Within DFT-HSE06, Mo5O14Cl2 (P21) is found to have a theoretical band gap of 2.79 eV. Within DFT-r2SCAN, NbCu4 (P63/mmc, No. 194) is found to have a theoretical band gap of 0.00 eV. Ba2Mn2Ni4BeSiAs4 (I4/mmm, No. 139) was studied in DFT-r2SCAN, where its theoretical band gap equals 0.00 eV. Within DD-r2SCANH with spin-orbit coupling, GeS2 (Cc, No. 9) is found to have a theoretical band gap of 3.19 eV. In the lab, GeS2 (amorphous) shows an optical gap of 3.07 eV (298 K, Tauc gap). Within DFT-r2SCAN, YMgGaO4 (P-1) is found to have a theoretical band gap of 3.81 eV. Within DFT-r2SCAN, Zr2InB2 (P-6m2, No. 187) is found to have a theoretical band gap of 0.00 eV. Na2RaSiO4 (I-42m) was studied in DFT-r2SCAN, where its theoretical band gap equals 4.28 eV. Within an optimally tuned hybrid with spin-orbit coupling, Na3AgPd2Te4 (Pmn21) is found to have a theoretical band gap of 1.14 eV.